O interstitial in amorphous InGaZnO₄ (cooling rate 270 K/ps) (mean across sites) was studied in HISS (remark: a learned potential made the glass; not checked against measurements, and a related check on crystals missed), where its (0/-2) defect level below the bottom of the conduction band equals 1.44 eV and its (0/-2) defect level above the top of the valence band equals 1.94 eV.